CaGeO3 perovskite (space group Pnma) | DFT-r2SCAN (remark: without LO-TO splitting) | ω_max(Γ): 793 cm^-1
Ba3Cd4Mn2Sb6 (space group I4/mmm) | r2SCAN+rVV10 | ΔHf: -0.67 eV atom⁻¹